DFT results

cubic Ni (space group Fm-3m, #225), surface step with line direction [010] on the (100) plane, stepped (301) face without reconstruction, monolayer steps, 5.2 Å terrace width, 6-coordinate Ni atom counting bonds up to 2.94 Å
functional: PBEsol
displacement Δz from the ideal bulk site along the outward normal of the vicinal surface: -0.12 angstrom
mean signed deviation of bond lengths from their bulk values: -2.6 %
occupied d-band center relative to the Fermi level: -1.60 eV
local magnetic moment: 0.78 μ_B

Rh (space group Fm-3m), step along [1-10] on the (110) surface, unreconstructed, one layer high, from the vicinal (7 7 -1) surface with terraces 13.2 Å wide, mean over the Rh atoms with 7 neighbours within 3.20 Å
functional: PBEsol
displacement Δz from the ideal bulk site along the outward normal of the vicinal surface: -0.12 angstrom
mean signed deviation of bond lengths from their bulk values: -2.1 %
occupied d-band center relative to the Fermi level: -2.37 eV